Calculated properties

1. Eu2Pd6Si (R-3m): DFT (r2SCAN) density 9.87 g/cm³, energy above competing phases -32 meV/atom, cohesive energy 4.53 eV/atom, states at Fermi level 0.97 per eV per atom
2. tin disulfide (SnS₂) (R-3m): r2SCAN+rVV10 density 4.34 g/cm³, cohesive energy 3.73 eV/atom; vs lab value: SnS2 (P-3m1): cohesive energy = 3.49 eV per atom (heats of formation); SnS2 (berndtite (beta), P-3m1): density = 4.46 g/cm³
3. L12 TaRh₃ (Pm-3m): DFT (r2SCAN) density 14.10 g/cm³, energy above competing phases -104 meV/atom, cohesive energy 6.72 eV/atom, states at Fermi level 0.47 per eV per atom
4. calcium nickel oxide CaNi₂O₂ (P-3m1): DFT (r2SCAN) density 5.41 g/cm³, energy above competing phases 372 meV/atom, cohesive energy 4.80 eV/atom
5. PbGe₈Si₇S₃₂ (P-4): r2SCANh density 2.94 g/cm³
6. aluminum vanadium oxide Al₂VO₄ (P4₁22): DFT (r2SCAN) density 4.21 g/cm³, energy above competing phases 36 meV/atom, cohesive energy 6.31 eV/atom
7. KAgPaAsSe2 (Cmcm): DFT (r2SCAN) density 6.16 g/cm³, energy above competing phases 41 meV/atom, cohesive energy 4.14 eV/atom
8. silver palladium telluride AgPd₂Te₆ (R-3): r2SCAN+rVV10 density 8.00 g/cm³, energy above competing phases 19 meV/atom, cohesive energy 3.24 eV/atom, states at Fermi level 0.54 per eV per atom
9. bismuth iron fluoride BiFeF₄ (P4/nnc): DFT (r2SCAN) density 5.36 g/cm³, energy above competing phases 191 meV/atom, cohesive energy 3.90 eV/atom
10. CaTi₃₆Si₁₇N₁₈ (P-6m2): DFT (r2SCAN) density 4.64 g/cm³, energy above competing phases 104 meV/atom, cohesive energy 5.94 eV/atom, states at Fermi level 0.37 per eV per atom
11. MnHf29N40 (Cm): DFT (r2SCAN) density 10.54 g/cm³, energy above competing phases 15 meV/atom, cohesive energy 7.23 eV/atom
12. Ti₂V₃B₂N₃ (Cmmm): DFT (r2SCAN) density 5.63 g/cm³, energy above competing phases 40 meV/atom, cohesive energy 6.37 eV/atom, states at Fermi level 0.41 per eV per atom